Simulation summary

## Σ75 (3 -4 0)/(2 -11 10) asymmetric GB (52.2°) of CsCl-type NiAl with Ni occupying Al sites, lowest-energy of the configurations sampled, 1.63 antisite atoms nm⁻²
LAK + Landauer transport results
remark: the same calculation in r2SCAN missed its lab check on pure metals' clean boundaries; includes any change in the boundary's own structure; may depend on the cell's size; may not be converged
specific resistance added to the clean boundary's: 0.031 fΩ m²

## Al substituting for Co at the Σ3 (112)[1-10] symmetric tilt grain boundary in fluorite CoSi2, areal solute density 2.89 atoms/nm²
r2SCAN + Landauer transport results
remark: this method missed its lab check on pure metals' clean boundaries; the solute changed the boundary's structure; may not be converged
specific resistance added to the clean boundary's: -0.18 fΩ m²
specific resistance: 1.53 fΩ m²
mean electron reflection probability: 55.4 %
Landauer conductance per area: 0.3618 ×10¹⁵ S/m²

## Zn dopant at a symmetric tilt grain boundary in bcc Mo (Σ17, boundary plane (530), rotation axis [001]), sitting substitutionally on Mo positions, solute excess counted as 3.46 solute atoms per nm²
PBEsol + Landauer transport results
remark: the same calculation in r2SCAN missed its lab check on pure metals' clean boundaries; may not be converged
specific resistance added to the clean boundary's: 0.025 fΩ m²
specific resistance: 0.836 fΩ m²
mean electron reflection probability: 50.8 %
Landauer conductance per area: 0.6083 ×10¹⁵ S/m²

## phosphorus at the symmetric [1-10] tilt boundary Σ3 (112) of fcc iridium, interstitial solute, areal density 5.52 nm⁻²
PBEsol+SOC + Landauer transport results
remark: the same calculation in r2SCAN missed its lab check on pure metals' clean boundaries; the solute changed the boundary's structure; may not be converged
specific resistance added to the clean boundary's: 0.102 fΩ m²
specific resistance: 0.703 fΩ m²
mean electron reflection probability: 57.2 %
Landauer conductance per area: 0.8137 ×10¹⁵ S/m²

## Zn at the (10-11)[1-210] symmetric tilt grain boundary in hcp Ru, substituting for Ru, 1.52 solute atoms per nm²
PBEsol + Landauer transport results
remark: the same calculation in r2SCAN missed its lab check on pure metals' clean boundaries; may not be converged
specific resistance added to the clean boundary's: 0.179 fΩ m²
specific resistance: 0.462 fΩ m²
mean electron reflection probability: 42.8 %
Landauer conductance per area: 0.9255 ×10¹⁵ S/m²

## interstitial C at the Σ3 (111)[1-10] symmetric tilt grain boundary in CsCl-type RuAl, 6.49 solute atoms per nm²
PBEsol + Landauer transport results
remark: the same calculation in r2SCAN missed its lab check on pure metals' clean boundaries; the solute hardly binds there; the solute's site lies off the boundary plane; the solute changed the boundary's structure; may not be converged
specific resistance added to the clean boundary's: 0.37 fΩ m²
specific resistance: 1.86 fΩ m²
mean electron reflection probability: 72.1 %
Landauer conductance per area: 0.3868 ×10¹⁵ S/m²

## C11b MoSi2 (112)[1-10] symmetric tilt GB with P on Si sites, areal solute density 1.22 atoms/nm²
r2SCAN + Landauer transport results
remark: this method missed its lab check on pure metals' clean boundaries; may not be converged; sensitive to the cell, as the crystal has few channels
specific resistance added to the clean boundary's: -3.7 fΩ m²
specific resistance: 11.2 fΩ m²
mean electron reflection probability: 59.3 %
Landauer conductance per area: 0.05294 ×10¹⁵ S/m²

## sulfur at the Σ5 [001](210) symmetrical tilt grain boundary in fcc copper, sitting substitutionally on Cu positions, solute excess counted as 7.0 solute atoms per nm²
PBEsol + Landauer transport results
remark: the same calculation in r2SCAN missed its lab check on pure metals' clean boundaries; the solute changed the boundary's structure
specific resistance added to the clean boundary's: 0.633 fΩ m²
specific resistance: 0.772 fΩ m²
mean electron reflection probability: 47.3 %
Landauer conductance per area: 0.6118 ×10¹⁵ S/m²

## Ru on the Si site at the (110) twin boundary in MnP-type NiSi, areal solute density 2.94 atoms/nm²
PBEsol + Landauer transport results
remark: the same calculation in r2SCAN missed its lab check on pure metals' clean boundaries; may not be converged
specific resistance added to the clean boundary's: 0.58 fΩ m²
specific resistance: 1.73 fΩ m²
mean electron reflection probability: 51.6 %
Landauer conductance per area: 0.2980 ×10¹⁵ S/m²

## carbon at the Σ5 [001](210) symmetrical tilt grain boundary in fcc rhodium, interstitial solute, areal density 1.24 nm⁻²
LAK + Landauer transport results
remark: the same calculation in r2SCAN missed its lab check on pure metals' clean boundaries; may not be converged
specific resistance added to the clean boundary's: 0.023 fΩ m²
specific resistance: 0.325 fΩ m²
mean electron reflection probability: 43.6 %
Landauer conductance per area: 1.339 ×10¹⁵ S/m²

## Cu at the Σ7 (321) symmetric tilt boundary with a [-111] tilt axis in fcc aluminum, sitting substitutionally on Al positions, solute excess counted as 3.35 solute atoms per nm²
PBEsol + Landauer transport results
remark: the same calculation in r2SCAN missed its lab check on pure metals' clean boundaries; may not be converged
specific resistance added to the clean boundary's: 0.054 fΩ m²
specific resistance: 0.379 fΩ m²
mean electron reflection probability: 35.9 %
Landauer conductance per area: 0.9469 ×10¹⁵ S/m²

## S at the asymmetric 82° grain boundary (-1 3 -2)/(-1 0 1) in C54 TiSi2, lowest arrangement found, 4.97 solute atoms per nm², with a the shortest axis and c the longest
r2SCAN + Landauer transport results
remark: this method missed its lab check on pure metals' clean boundaries; the solute changed the boundary's structure; a lower structure may exist
specific resistance added to the clean boundary's: 0.53 fΩ m²
specific resistance: 2.54 fΩ m²
mean electron reflection probability (incident from the (-1 3 -2) grain): 61.3 %
mean electron reflection probability (incident from the (-1 0 1) grain): 62.3 %
Landauer conductance per area: 0.2434 ×10¹⁵ S/m²